Calculated properties

formula	symmetry	case	theory	calculated band gap [eV]	measured
AgIrS₂	R3̄m	-	DFT-LDA	0.66	-
ZnSn	P-6m2	-	hybrid DFT (HSE06)	0.00	-
SrHfF₆	Fm3̄m	on the lattice of CaHfF6	PBEsol0+SOC	10.43	-
α-Ga₂O₃	-	-	DFT (PBEsol)	2.67	band gap = 5.1 eV (α, corundum)
La2Pd4PtAu3Ag2	Pm	-	DFT (PBEsol)	0.00	-
ordered AlP₀.₆Sb₀.₄	I4̄m2	-	HSEsol	1.28	-
Lu4S	R-3m	-	HSEsol	0.00	-
RbAu	Fm3̄m	on the lattice of CsAu	RS-DDH	3.71	-